Computed values

* surface of dried amorphous SiO2, with exposed Si atoms under strain and 1.4 free OH per square nanometre, O atom (in C4H8O; bonded to C, and to Si of the surface) of reacted butanal (inserted into a surface Si-O bond), adsorbate coverage of 0.69 per nm²: PBEsol ΔSCF on r2SCAN+rVV10 geometries (remark: its lab check passed, but had no case like this; one small patch, and a learned potential made the glass; the surface is metastable, as it has a lower form; other products may be lower) core-level O 1s binding energy (from the vacuum level of the adsorbate-free surface, calibrated to one measured line) 538.09 eV, core-level O 1s binding-energy shift (relative to the substrate's own line) -0.08 eV
* fcc Ir with a Σ19 (331)[1-10] symmetric tilt grain boundary: r²SCAN radius of the largest interstitial hole, to the nearest nucleus 2.14 Å
* w-GaN:Y with Y at 33.3% of cation sites, (0001) thin film under +2% biaxial strain, one quasirandom Ga32Y16N48 supercell, monodomain state: PBEsol (remark: the same calculation in r2SCAN+rVV10 missed its lab check) piezoelectric constant d33,f of a clamped film (along its normal) 11.91 pm/V
* the reaction SiN(C(CH3)(NCH3))(CH3)* → Me-amd* + Si* on Si-terminated CoSi2(111), Me-amd: N,N'-dimethylacetamidinate: harmonic transition-state theory on optB88-vdW//rev-vdW-DF2 (remark: the same calculation in rev-vdW-DF2 missed its lab check on barriers) log10 of the forward rate constant in s⁻¹ (200 °C) -2.3, log10 of the forward rate constant in s⁻¹ (300 °C) 0.6, log10 of the forward rate constant in s⁻¹ (400 °C) 2.6, log10 of the backward rate constant in s⁻¹ (300 °C, per site at unit coverages) 4.1